amorphous InGaZnO4, defect-free | r2SCAN with semicore states (remark: such values missed their lab check; a learned potential made the glass) | ¹⁷O ⟨abs(C_Q)⟩ (mean over 8 quenched cells): 3.62 MHz | mean absolute C_Q(¹⁷O), min. of 8 quenched samples: 3.27 MHz | average magnitude of the ¹⁷O quadrupole coupling constant C_Q, highest of 8 melt-quenched structures: 3.86 MHz | scatter (1σ) of the mean size of the quadrupole coupling C_Q of ¹⁷O (over 8 quenched samples): 0.18 MHz | mean size of the quadrupole coupling C_Q of ⁶⁷Zn (mean over 8 quenched samples): 22.9 MHz | mean size of the quadrupole coupling C_Q of ⁶⁷Zn (lowest of 8 quenched samples): 20.2 MHz